PBE+D3(BJ) gives AlB3N2P2 (space group Pmm2) a lattice parameter a of 3.050 angstrom, a b of 6.216 angstrom, a unit-cell parameter c of 5.334 angstrom, a ρ of 2.453 g/cm3 and an average nearest-neighbor distance of 1.605 angstrom.
SCAN predicts that a two-dimensional (2D) nanosheet of WHfTe4 (+1% biaxial strain in its plane) has an electron work function of 5.26 eV.